DFT results

r2SCAN predicts that forsterite (Mg2SiO4) [Pnma] (at 300 K) has a heat-carrier mean free path (median) of 30 nm, a median group velocity vg of the heat carriers of 4.9 km/s and a median phonon lifetime (heat-carrying modes) of 5.2 ps. r2SCAN gives YSi₃ [#139] (T/K = 600) a heat-carrier mean free path (median) of 9.0 nm, a median group velocity vg of the heat carriers of 3.2 km/s and a median phonon lifetime (heat-carrying modes) of 2.3 ps.